HSE predicts that ZrAu7 (Fm-3m, #225) has a formation energy of -0.06 eV/atom.
AM05 gives BaSnCuSe3 (P2_1/m, #11) (remark: doubtful: it includes the strain energy of another functional's geometry) a formation energy of -0.91 eV/atom.
rVV10 gives MnCo3 (P-6m2, #187) (remark: doubtful) a formation energy of 0.03 eV/atom.
rMS-RPBEl predicts that GdCu2Al3 (P6/mmm) (remark: doubtful: it includes the strain energy of another functional's geometry) has a formation energy of -0.44 eV/atom.
PET-OMat-S (machine-learned potential) predicts that Mn2FeIr2CoAl2 (P-4m2) has a formation energy of -0.45 eV/atom.
HSE gives K2PdF3I (Amm2, #38) a formation energy of -2.01 eV/atom.
LDA predicts that barium nickel trioxide (P6_3mc, #186) (remark: doubtful: it includes the strain energy of another functional's geometry) has a formation energy of -2.16 eV/atom.
GGA-PBEsol predicts that AuZn2Ag (P4/mmm, #123) has a formation energy of -0.15 eV/atom.
GGA-PBEsol predicts that hafnium germanate (I-4m2, #119) (remark: doubtful: two programs disagree under PBEsol) has a formation energy of -2.54 eV/atom.
HSE06+D3(BJ) predicts that NbSn2S6 (R-3, #148) has a formation energy of -0.73 eV/atom.
HSE predicts that Mo2Co (I4/mcm, #140) has a formation energy of 0.35 eV/atom.
r²SCAN predicts that Ni6CoSi7 (P4/mmm, #123) (remark: doubtful: it includes the strain energy of another functional's geometry) has a formation energy of -0.26 eV/atom.
LDA gives H2Cd2O3 (P-3m1, #164) (remark: doubtful: it includes the strain energy of another functional's geometry) a formation energy of -1.21 eV/atom.
SCAN gives WAlGe (I4mm, #107) a formation energy of -0.04 eV/atom.
PET-OMat-S (machine-learned potential) predicts that Cs2Mg2Zn6As3P3 (C2, #5) (C2 configuration, 73% heteroatomic pairs) has a formation energy of -0.41 eV/atom.
HSE predicts that ZnPb4Se4Te (I4mm) (remark: doubtful: it includes the strain energy of another functional's geometry) has a formation energy of -0.51 eV/atom.
HSE predicts that CdCrRh4Ga2 (P4/mmm, #123) has a formation energy of -0.62 eV/atom.
GGA-PBEsol predicts that CuPS3 (P-1, #2) has a formation energy of -0.11 eV/atom.
rev-vdW-DF2 predicts that TaPt4Se10 (C2/m) has a formation energy of -0.40 eV/atom.
r²SCAN gives Ag2CuSn (P4/mmm, #123) a formation energy of 0.11 eV/atom.
r²SCAN predicts that Pd2AuTl (P4_2/mmc, #131) has a formation energy of -0.16 eV/atom.
PET-OMat-S+D3(BJ) (machine-learned potential) predicts that SnZrBr6 (C2/m, #12) has a formation energy of -1.43 eV/atom.
r²SCAN+rVV10 gives AsSb (P6_3mc, #186) a formation energy of 0.21 eV/atom.
GGA-PBEsol predicts that Sr3Sc4O9 (R3) has a formation energy of -3.35 eV/atom.